gas-phase reaction IrCp(CO)(NCMe) → IrCp(NCMe) + CO, NCMe: acetonitrile by CCSD(T)//PBE0-D3(BJ) (remark: not checked against measurements) → ΔH_diss(298 K) of the bond 268.0 kJ mol⁻¹
orthorhombic LaPtGa (#62), after r2SCAN structural relaxation, unit cell with b < a < c by LAK → average carrier speed at the Fermi level 4.43 ×10⁵ m/s
CF₄ adsorbate on θ-TaN(0001) with 100% NH occupancy of the next N layer sites, molecular adsorption, coverage 1.12 nm⁻² by r2SCAN+rVV10 (remark: an idealized termination) → d_min(F_ads···H_surf), nonbonded 2.57 Å, largest Δr(C–F) upon adsorption 0.000 Å
initially clean W(110) after adsorption of 7.1 F atoms per nm², removal of one surface atom as WF4(g), A = 0.85 nm² per surface cell by r2SCAN+rVV10 (remark: not checked against measurements; an upper bound) → ΔE_rem (minimum over sites found, any ligands supplied by the surface) 7.97 eV
PtSe₂/Ga₂S₃ heterobilayer with polar α-In₂Se₃-type Ga₂S₃, 1×1 stacked on 1×1, lattice mismatch accommodated by straining the polar layer, polarized away from PtSe₂ with its sixfold-coordinated side in contact by rev-vdW-DF2 (remark: not checked against measurements) → valence band maximum with respect to the top-surface vacuum level -5.769 eV, conduction-band minimum (CBM) measured from the upper-surface vacuum level -5.472 eV
hexagonal La₃MgBi₅ (#193), r2SCAN-relaxed structure by PBEsol (remark: without dispersion, so weakly bound layers or chains may lie too far apart) → ballistic conductance per unit area across the (0001) plane 0.276 ×10¹⁵ S/m², ballistic conductance per unit area across the (101̄0) plane 0.200 ×10¹⁵ S/m², ballistic conductance per unit area across the (112̄0) plane 0.202 ×10¹⁵ S/m², ballistic conductance per unit area across the (101̄1) plane 0.267 ×10¹⁵ S/m²
Te on S's site in free-standing monolayer 1T-HfS2 by r2SCAN+rVV10 (remark: not checked against measurements) → formation enthalpy of the neutral defect relative to solid Te and α-S 1.33 eV
YSi (Cmcm), 0.2 at.% excess Y by r2SCAN + transition-state theory with r2SCAN vibrations (remark: this method missed its lab check on diffusion in compounds; a lower path may exist) → E_a of the net-transport (non-tracer) diffusivity of Y along b at 300 °C 4.12 eV, log10 of the mass-transport (non-tracer) diffusion coefficient of Y along the b axis in cm²/s at 100 °C -57.5, log10 of the mass-transport (non-tracer) diffusion coefficient of Y along the b axis in cm²/s at 300 °C -38.0, log10 of the mass-transport (non-tracer) diffusion coefficient of Y along the b axis in cm²/s at 400 °C -32.6, D_0 of Y for net transport (not tracer), ∥ b 0.02 cm²/s, activation volume for net-transport (non-tracer) diffusion of Y along the b axis 0.93 atomic volumes
perovskite-type CaHfO₃, biaxially strained (001) film, ε = 0%, Pnma structure, a_pc ≤ b_pc, single domain, clamped (constant strain), T = 0 K by PBEsol (remark: not checked against measurements; functionals give different space groups) → average static dielectric constant 30.9, static dielectric constant ε_s normal to the film plane 25.6, static dielectric constant along a 25.3, static permittivity in the b direction 41.7, static k value in the c direction 25.6
reaction [Mn(H₂O)₆]²⁺ + C₃H₃N₂⁻ ⇌ [Mn(C₃H₄N₂)(OH)(H₂O)₄]⁺ + H₂O in aqueous solution, ligand, in any protonation state: imidazole by r2SCAN-D4/SMD//B3LYP-D4 with 12 explicit outer waters (remark: the same calculation in ωB97M-V/SMD missed its lab check; the method's mean absolute error on like measurements is 1.9 log units) → base-10 logarithm of the binding constant K at 25 °C 10.9
dissociation of adsorbed CHNC(CH₃)NCH into adsorbed CHNC(CH₃)NC and H on the Al/Co-terminated CoAl(110) surface by optB88-vdW//rev-vdW-DF2 (remark: the same calculation in rev-vdW-DF2 missed its lab check) → forward activation barrier from the adsorbed reactant 0.33 eV
amorphous InGaZnO₄ film surface with an areal OH density of 6.9/nm², reaction HfCl4 → HfCl3* + Cl* at a full inhibitor layer of aniline (bound by aniline + OH* → C6H6N* + H2O; 4.3 per nm²), slab cell with a surface area of 1.16 nm² by optB88-vdW//r2SCAN+rVV10 (remark: not checked against measurements; one patch of a glass that a learned potential made; the slab has a lower form) → reaction energy from the separated reactants to the adsorbed products 0.18 eV